Calculated properties

With ωB97M-V/SMD//B3LYP-D4, we obtain for the intermediate that forms as HF cleaves the Al–O bond of an aqueous AlF2(H2O)-OAl(OH)2(H2O) cluster representing Al2O3 (3 further explicit waters, etchant at 1 mol/L, a path on which the metal first binds the new group; at this point: with the bond whole and a new group other than water on the metal) a Wiberg bond order (WBO) of the aluminum–oxygen bond to the leaving group of 0.38 and an IAO partial charge of the central Al of 1.52 e.